Computed values

α-cristobalite SiO2(101) with 4.9 single silanols per nm², C atom (in C4H11N2, which has no bond to the surface; bonded to 3 H and N; one of 2 alike) of reacted N,N'-dimethylacetamidine (turned into C4H11N2 (with H from the slab, with no bond to the surface)), coverage 0.61 per nm²; HSE06 ΔSCF on r2SCAN+rVV10 geometries (remark: its lab check passed, but had no case like this; other products may be lower); core-level C 1s binding energy (from the vacuum level of the adsorbate-free surface, calibrated to one measured line) 292.07 eV
the gas-phase dissociative ionization e⁻ + Mo(CO)5(PH3) → Mo(CO)4(PH3) + CO⁺ + 2 e⁻; ωB97M-V//ωB97X-D3(BJ) (remark: not checked against measurements); thermochemical threshold energy at 0 K 15.81 eV
the reaction MoCl* → Mo* + Cl* on Mo(321) precovered with 16.2 Si per nm², 1.11 nm² cell; harmonic transition-state theory on rev-vdW-DF2 (remark: this method missed its lab check on clean surfaces' barriers; the surface itself rearranges); log10 of the forward rate constant in s⁻¹ (200 °C) 5.7; log10 of the forward rate constant in s⁻¹ (300 °C) 6.8; log10 of the forward rate constant in s⁻¹ (400 °C) 7.6
amorphous InGaZnO4 generated with a cooling rate of 270 K/ps, In atom (bonded to 4 O; 2.98 Å from the defect) at an O vacancy holding one H (charge -1; as H on metal; the missing O was bonded to 2 In and 2 Ga; nearest metals Ga at 1.8 Å, Ga at 2.3 Å, In at 2.5 Å, Zn at 3.4 Å and In at 3.5 Å); r²SCAN (remark: not checked against measurements; a learned potential made the glass; the structure isn't a minimum in HSE06; it may ionize in a larger cell; metals trap two of the electrons, and in HSE06 such forms are almost never as stable as charge +1; includes a lasting rearrangement of the glass; without the cell's charged background, about 0.2 eV higher per unit of positive charge; with the core hole its sign may differ); initial-state In 1s binding-energy shift (relative to its element's mean in the defect-free film) -0.02 eV; initial-state In 1s binding-energy shift (relative to the same atom without the defect) -0.08 eV
ZrCl4/Si(100)-(2×1)-Cl (one Cl bonded to each dimer atom), coverage 0.85 per nm², intact; RPA+rSE@PBEsol//r2SCAN+rVV10 (remark: not checked against measurements); adsorption energy (negative if bound) -0.35 eV
P42/nmc-phase HfO2 whose cation sites are 3.12% Ba and whose O sites are 1.56% vacant, the vacancies compensating the dopant, clamped to the polar phase's (111) plane at -1% biaxial strain, in its own lowest orientation, one quasi-random Hf31BaO63 cell; LDA (remark: not checked against measurements; the tetragonal cell is distorted, and is tetragonal only on average); shortest edge of the pseudocubic cell 5.032 Å; middle edge of the pseudocubic cell 5.037 Å; longest edge of the pseudocubic cell 5.056 Å
β-Ga2O3 in C2/m, Ge on Ga's site, tetrahedral Ga site, charge +1, no free-carrier scattering, 1e20 defects/cm³, averaged over directions; HSE06 (partly with r2SCAN force constants) + T-matrix and Boltzmann transport (remark: the same calculation in r2SCAN missed its lab check on dopants that give free carriers; the defect's scattering is probably a little low); lattice thermal conductivity at 300 K (with only the defect's force-constant change) 15.8 W/(m K)
gas-phase dissociative electron attachment e⁻ + Te(iPr)Cl → Te(iPr) + Cl⁻; ωB97M-V//ωB97X-D3(BJ) (remark: not checked against measurements; a structure keeps a stray imaginary mode); thermochemical threshold energy at 0 K -0.91 eV
polar orthorhombic HfO2 (space group 29) with cation-site In at 6.25% and compensating O vacancies on 1.56% of the O sublattice, (111) film at -2% biaxial strain, one quasi-random Hf30In2O63 cell; r2SCAN+rVV10 (remark: not checked against measurements); theoretical band gap (counting any defect levels) 3.94 eV
gaseous Ni(acac)2, name: bis(acetylacetonato)nickel; PBE0-D3(BJ)//ωB97X-D3(BJ) (remark: not checked against measurements); anion vertical detachment energy 1.35 eV
gas-phase dissociative ionization e⁻ + Mo(Me-amd)2 → Mo(Me-amd) + Me-amd⁺ (rearranged) + 2 e⁻, Me-amd: N,N'-dimethylacetamidinato; ωB97M-V//ωB97X-D3(BJ) (remark: not checked against measurements); thermochemical threshold energy at 0 K 12.99 eV
clean monoclinic HfO2(-111) surface, C atom (in C2H6N; bonded to 3 H and N; one of 2 alike) of the adsorbed product of the step Hf(NMe2)4 → Hf(NMe2)3* + NMe2*, coverage 0.76 per nm²; r2SCAN ΔSCF on r2SCAN+rVV10 geometries (remark: its lab check passed, but had no case like this; the product may have lower forms); core-level C 1s binding energy (from the vacuum level of the adsorbate-free surface, calibrated to one measured line) 289.88 eV
the gas-phase dissociation Hf(OEt)2 → Hf(OEt) + OEt; PBE0-D3(BJ)//ωB97X-D3(BJ) (remark: not checked against measurements; a structure keeps a stray imaginary mode); bond dissociation energy at 0 K 4.96 eV
amorphous-phase Si2N2O, reaction Si-O + H2 → Si-H + H-O of one molecule with one Si-O bond, at one 1.64 Å bond picked as typical, with the attacked Si bonded to 1 O and 3 N, and the leaving O to 2 Si at an angle of 157° to the bond, in the product; r2SCAN+rVV10 (remark: a learned potential made the glass); Bader charge of the attacked Si 2.98 e; Bader charge of the leaving O -1.48 e; Bader charge of the molecule's attacking H -0.65 e; Bader charge of the transferred H 0.66 e
elementary step CH3N(CH3)CH2C(CH3)O* → CH3N(CH3)CHC(CH3)O* + H* on the Ni-terminated (100) surface of δ-Ni2Si (axes b < a < c); r2SCAN+rVV10//rev-vdW-DF2 (remark: not checked against measurements); reaction energy (each species adsorbed separately) -0.03 eV
free pair of neutral boron and indium atoms, lowest electronic state found, head-on collision, by centre-of-mass energy; scalar-relativistic LDA (remark: not checked against measurements); distance of closest approach (at 1000 eV) 0.3946 Å; distance of closest approach (at 3000 eV) 0.2507 Å
PtBaSi in P2_13, cubic, r2SCAN structure; PBEsol + Boltzmann transport with a constant relaxation time (remark: the same calculation in r2SCAN missed its lab check on Hall coefficients for a constant mean free path); ordinary weak-field Hall coefficient at 295 K (negative if electron-like) 13.6 ×10⁻¹⁰ m³/C
reaction P2* → 2 P* on Si-terminated Mo3Si(110); harmonic transition-state theory on RPBE//rev-vdW-DF2; log10 of the backward rate constant in s⁻¹ (300 °C, per site at unit coverages) 7.7
Y–Sc co-doped polar o-phase Hf0.5Zr0.5O2 (Pca2_1) with Y on 6.25% and Sc on 6.25% of cation sites, compensated by vacancies on 3.12% of O sites, stress-free, one quasi-random Hf14Zr14Y2Sc2O62 cell, single domain, axis 1 the long one and 3 along the polarization as counted from fluorite; r²SCAN (remark: not checked against measurements; the polar phase is strongly distorted; functionals disagree widely); piezoelectric constant e33 2.11 C/m²
ZrRe2 in P63/mmc, r2SCAN structure; LAK; product ρλ of resistivity and mean free path (constant mean free path, along a) 12.5 ×10⁻¹⁶ Ω m²; product ρλ of resistivity and mean free path (constant mean free path, along c) 10.3 ×10⁻¹⁶ Ω m²; product ρλ of resistivity and mean free path (constant mean free path, from the conductivity's mean over directions) 11.7 ×10⁻¹⁶ Ω m²
amorphous In-Ga oxide (In:Ga = 1:5), O vacancy (charge +1; the missing O was bonded to 1 In and 3 Ga; nearest metals Ga at 1.9 Å, Ga at 2.2 Å, Ga at 2.3 Å, In at 2.5 Å and Ga at 3.4 Å); LAK on r2SCAN geometries (remark: not checked against measurements; a learned potential made the glass; this form is never the stable one in HSE06); standard deviation of the whole ESR pattern from In, Ga and H hyperfine splittings 91.2 mT; standard deviation of the whole ESR pattern from In, Ga and H hyperfine splittings (without the nucleus that adds most) 16.4 mT; participation ratio of the spin (as a share of a cell of about 180 atoms) 0.038
a-In–Ga–Zn–O with cation ratio In:Ga:Zn = 10:1:1, O atom (neighbours In at 2.04 Å (which has 5 O), In at 2.07 Å (6 O), In at 2.14 Å (6 O), In at 2.45 Å (7 O)), defect-free, quenched sample 4, rearranged to a lower form, 1 eV broadening, energy scale calibrated to ZnO's measured peak; r2SCAN with half a core hole (remark: not checked against measurements; a learned potential made the glass); peak cross-section of the O K-edge absorption (1st of 3 peaks) 1.14 Mb; peak cross-section of the O K-edge absorption (2nd of 3 peaks) 0.96 Mb; peak cross-section of the O K-edge absorption (3rd of 3 peaks) 0.42 Mb
the gas-phase dissociative ionization e⁻ + SiBr2I2 → SiBrI2 + Br⁺ + 2 e⁻; CCSD(T)//ωB97X-D3(BJ) (remark: not checked against measurements); thermochemical threshold energy at 0 K 15.28 eV
ordered Hf0.5Zr0.5O2 in Pc, monoclinic, Vac(Hf) defect, polar orthorhombic phase, Hf and Zr in alternate (001) planes, charge -1, spin 1/2, about C1 symmetry; DD-PBE0 on HSE06 geometries (remark: the state is in doubt); net spin on all the Hf atoms 0.01 electrons; net spin on all the O atoms 0.99 electrons; net spin on all the Zr atoms 0.00 electrons
gas-phase reaction Hf(NEtMe)4 + H2S → Hf(NEtMe)3(SH) + HNEtMe; transition-state theory on PBE0-D3(BJ) (remark: not checked against measurements; the barrier from the reactants' complex may be much higher); log10 of the rate per molecule in s⁻¹ under 100 Pa of the co-reactant (200 °C) 2.4; log10 of the rate per molecule in s⁻¹ under 100 Pa of the co-reactant (300 °C) 2.2; log10 of the rate per molecule in s⁻¹ under 100 Pa of the co-reactant (400 °C) 2.2
gaseous InH2(NEtMe), name: (ethylmethylamido)dihydridoindium; ωB97M-V//ωB97X-D3(BJ); change in the cation's energy on relaxing from the neutral's geometry -0.47 eV
free pair of neutral neon and lanthanum atoms, lowest electronic state found, spin-unrestricted; scalar-relativistic r2SCAN (remark: spin-contaminated, so the true ground state's may differ); net number of unpaired spins (0.8 Å apart) 1; net number of unpaired spins (0.9 Å apart) 1; net number of unpaired spins (1 Å apart) 1; net number of unpaired spins (1.1 Å apart) 1; net number of unpaired spins (1.2 Å apart) 1; net number of unpaired spins (1.3 Å apart) 1
dissociative ionization of gaseous MoH2F4 into MoH2F3 + F⁺ + 2 e⁻ by electron impact; ωB97M-V//ωB97X-D3(BJ) (remark: not checked against measurements); thermochemical threshold energy at 0 K 20.99 eV
the gas-phase dissociation SnFI3⁺ → SnFI2⁺ + I; ωB97M-V//ωB97X-D3(BJ) (remark: not checked against measurements); dissociation energy at 0 K 0.88 eV
the gas-phase dissociative electron attachment e⁻ + MnMe(CO)2 → MnMe(CO)⁻ + CO; ωB97M-V//ωB97X-D3(BJ) (remark: not checked against measurements; spin-contaminated); thermochemical threshold energy at 0 K -0.23 eV
an adlayer of acac on Al-terminated RuAl(100), 1.07 nm² cell, acac: acetylacetonate; r2SCAN+rVV10//rev-vdW-DF2 (remark: not checked against measurements; at best metastable in rev-vdW-DF2); mean formation energy per adsorbate (4.7 per nm², against CH4(g), H2O(g) and H2(g)) 4.43 eV
hydroxyl-terminated α-Al2O3(0001) at a bridging OH coverage of 15.3 nm⁻², C atom (in C3H7AlO; bonded to H, O and 2 C) of the adsorbed product of the step O-H* + O-AlMe(OiPr)* → (O)2Al(OiPr)* + CH4 (earlier: AlMe2(OiPr) monomer binds at O-H and loses Me as CH4), coverage 0.73 per nm²; r2SCAN ΔSCF on r2SCAN+rVV10 geometries (remark: its lab check passed, but had no case like this; the product may have lower forms); core-level C 1s binding energy (from the vacuum level of the adsorbate-free surface, calibrated to one measured line) 290.74 eV